Formula, Space group, Case, Functional, Remark, Result
Ce4Rh12Si, Im-3m, "neutral Rh vacancy (9-fold site), 34-atom cell, from the pure elements", PBEsol, -, energy of formation 0.86 eV
KRuTeO6, P312, "Ru_i⁰, 27-atom supercell", B1WC, not the ground state, calculated largest spacing between adjacent energy levels near the Fermi level 1.087 eV; calculated occupied-unoccupied gap 0.000 eV; net spin magnetization integrated over the cell 7 Bohr magnetons; maximum local spin moment 1.499 Bohr magnetons